Calculations on 1H-WS₂ monolayer, free-standing, with one top-side S point vacancy and one Mn atom (where it lands from above, in a periodic sheet of 80 atoms) with HSE06+rVV10 on r2SCAN+rVV10 geometries yield an energy of the highest occupied state referenced to the atom-side vacuum level of -5.72 eV and a LUMO energy referenced to vacuum at the atom-bearing face of -3.93 eV.

With DD-r2SCAN, we obtain for the F-N pair (F_O–N_O) in cubic indium oxide (in its lowest form at each charge) (remark: the pair may not be bound; not checked against measurements) a lowest principal elastic dipole moment at charge +2 and EF = Ev (positive sign: defect expands the lattice) of -0.2 eV, a second-largest principal value of the elastic dipole tensor Pij at q = +2 with the Fermi level at the valence band edge (positive sign for expansion) of 4.9 eV and a largest principal value of the elastic dipole tensor in charge state +2 with the Fermi level at the VBM (positive for lattice expansion) of 12.5 eV.

With r2SCAN, we obtain for antipolar orthorhombic Hf₀.₅Zr₀.₅O₂ (space group Pbca) in which yttrium and scandium substitute for 3.12% and 3.12% of the cations, respectively, and 1.56% of the oxygen sites are left empty to compensate (stress-free, one quasi-random Hf15Zr15YScO63 cell) (remark: not checked against measurements) a short lattice constant of the pseudocubic cell of 5.038 Å, an intermediate-length cell edge in the pseudocubic setting of 5.101 Å and a length of the longest pseudocubic cell edge of 5.252 Å.

With B2GP-PLYP-D3(BJ)//ωB97X-D3(BJ), we obtain for the gas-phase dissociative electron attachment e⁻ + pyrazole → C3H3N2⁻ (SMILES C1=C[N]N=C1) + H (remark: not checked against measurements) a thermochemical threshold at 0 K of 1.68 eV.

With ωB97M-V//ωB97X-D3(BJ), we obtain for gaseous RuCp(allyl)(CO) (name: (allyl)(carbonyl)(cyclopentadienyl)ruthenium) (remark: the ion is at best metastable) a contribution of ruthenium 4d atomic orbitals to the molecular orbital holding the excess electron in the rearranged anion of 59 %, a contribution of carbon 2p atomic orbitals to the molecular orbital holding the excess electron in the rearranged anion of 32 % and an rms radius of the added electron's orbital after rearrangement of the anion of 1.8 Å.

Calculations on the reaction Al(CH3)3* → Al vacancy + Al(CH3)3(g) at a top Al atom (originally bonded to 2 O and 2 F) on F-covered amorphous Al₂O₃ (7.2 F atoms/nm²) (1.11 nm² cell) with r2SCAN+rVV10 (remark: not checked against measurements; a state may be metastable; one patch of a glass that a learned potential made; the surface is metastable, as it has a lower form) yield a desorption energy (E_des) of the etch product of 1.52 eV.

With scalar-relativistic r2SCAN, we obtain for an isolated neutral Ca–Au atom pair (lowest electronic state found, spin-unrestricted) a total spin squared ⟨S²⟩ at an interatomic distance of 0.7 Å of 0.76, a total spin squared ⟨S²⟩ at an interatomic distance of 0.8 Å of 0.76, a total spin squared ⟨S²⟩ at an interatomic distance of 0.9 Å of 0.76, a total spin squared ⟨S²⟩ at an interatomic distance of 1 Å of 0.76, a total spin squared ⟨S²⟩ at an interatomic distance of 1.1 Å of 0.76 and a total spin squared ⟨S²⟩ at an interatomic distance of 1.2 Å of 0.76.

Calculations on a vacancy of Se in free-standing monolayer MoSSe (Janus 2H) with r2SCAN+rVV10 yield a most stable charge state for EF at midgap of 0.00 e.

With harmonic transition-state theory on RPBE//rev-vdW-DF2, we obtain for the elementary step hfac* + HCOOH* → H(hfac)* + HCOO* over Ru(0001) (Hhfac: hexafluoroacetylacetone (enol), hfac: hexafluoroacetylacetonate) a log10 of the backward rate constant in site⁻¹ s⁻¹ at 300 °C and unit coverages of 7.4.

Calculations on hexafluoroacetylacetone (enol) adsorbed on 4H-SiC(0001), with one H on each top Si atom (coverage 1.02 per nm², intact) with rev-vdW-DF2//r2SCAN+rVV10 (remark: not checked against measurements) yield an adsorption energy (negative if bound) of -0.39 eV.

Calculations on the gas-phase dissociation BCl2(Me-amd) → BCl2 + Me-amd (Me-amd: N,N'-dimethylacetamidinato) with B2GP-PLYP-D3(BJ)//ωB97X-D3(BJ) (remark: not checked against measurements) yield a D_0 of 5.41 eV.

Calculations on C in an interstitial position (Cᵢ) in h-boron nitride (P6₃/mmc) with G0W0 from r2SCAN + r2SCAN+rVV10 relaxation energies (remark: a lower state may be missing; an unsure finite-size correction; the host's gap may be too narrow; not converged with the cell's size; not checked against measurements) yield a (+/2+) double donor level above the valence band of 1.84 eV.

With RPBE, we obtain for the 1/2⟨111⟩ dislocation with its line perpendicular to the Burgers vector in cubic iron (Fe) (Im-3m) (Burgers vector 1/2⟨111⟩, line along ⟨112⟩, glide plane (110), dipole array with cores 22 Å apart) (remark: not checked against measurements) a dislocation core energy with the core cutoff radius set to b of 0.323 eV/Å, an E/L (core + elastic) of 0.974 eV/Å, a Kb²/4π of 0.332 eV/Å and a volume change per unit length of dislocation of 5.1 Å³/Å.

With ωB97M-V//ωB97X-D3(BJ), we obtain for the gas-phase ligand exchange IrF6 + SiCl4 → IrClF5 + SiCl3F (remark: not checked against measurements; strong spin-orbit coupling is left out) a ΔH_rxn at 298 K of -81.5 kJ/mol, a ΔGr at 1 bar and 100 °C of -91.6 kJ/mol, a ΔGr at 1 bar and 200 °C of -94.4 kJ/mol, a ΔGr at 1 bar and 300 °C of -97.1 kJ/mol and a ΔGr at 1 bar and 400 °C of -99.8 kJ/mol.

With LDA, we obtain for polar orthorhombic (Pca21) Hf0.5Zr0.5O2 with Al on 12.5% of the cation sites and Nb on 12.5% of the cation sites (stress-free, one quasi-random Hf12Zr12Al4Nb4O64 cell) (remark: not checked against measurements) a unit-cell dimension a of 5.196 Å, a cell parameter b of 4.918 Å and a c-axis lattice constant of 4.966 Å.

Calculations on the band of the bend of GeH bonded to three Ge (the higher in wavenumber of 2 such; one mode per cell) at the reacting site after the step O-H* + Hf(NMe2)4 → O-Hf(NMe2)3* + HNMe2 on (2×1)-reconstructed Ge(100) surface with each dimer capped by one OH and one H and all OH on the same side of the row (1.3 nm² cell) with PBEsol (remark: the product may have lower forms) yield a vibrational frequency in the harmonic approximation of 526 1/cm.